* beta-Ga2O3 (C2/m), As on O's site, threefold (two tetrahedral Ga neighbors) O site, charge -1, As relaxed off the site, no free-carrier scattering, averaged over directions: r2SCAN + T-matrix and Boltzmann transport (remark: this method missed its lab check on dopants that give free carriers; the defect's scattering is probably a little low) defect concentration giving ΔκL/κL,0 = −10% at room temperature 2.5e+19 cm⁻³, defect concentration giving ΔκL/κL,0 = −50% at room temperature 4.1e+20 cm⁻³
* bare W(110) surface, tricarbonyl(cycloheptatriene)molybdenum adsorbed on a full inhibitor layer of aniline (bound by aniline → C6H6N* + ½ H2; 2.0 per nm²), simulation cell cross-section 1.48 nm²: transition-state theory on optB88-vdW//r2SCAN+rVV10 (remark: not checked against measurements; with estimated vibrations) Arrhenius activation energy of molecular desorption at 250 °C 1.15 eV, log10 of the first-order rate constant for molecular desorption in s⁻¹ at 150 °C 7.9, log10 of the first-order rate constant for molecular desorption in s⁻¹ at 250 °C 10.6, log10 of the first-order rate constant for molecular desorption in s⁻¹ at 350 °C 12.3